We ran HSE06 on SnSi₃ (R3m, rhombohedral) and found that its theoretical smallest valence-to-conduction band gap at the same k-point is 0.976 eV.
We ran HSE06 on Mg2CdZn3O6 (P3m1) and found that its theoretical smallest valence-to-conduction band gap at the same k-point is 3.000 eV.